First-principles data

## am-InGaZnO4, O atom (bonded to 2 In and 1 Zn; 3.93 Å from the defect) at an O vacancy (charge +2; the missing O was bonded to 3 In; nearest metals In at 2.1 Å, In at 2.2 Å, In at 2.2 Å, Zn at 3.0 Å and In at 3.2 Å)
r2SCAN meta-GGA results
remark: not checked against measurements; a learned potential made the glass; without the cell's charged background, about 0.2 eV higher per unit of positive charge; with the core hole its sign may differ
initial-state chemical shift of the O 1s binding energy from its mean in the defect-free film: -0.49 eV
initial-state ΔBE(O 1s) vs. the same atom without the defect: 0.01 eV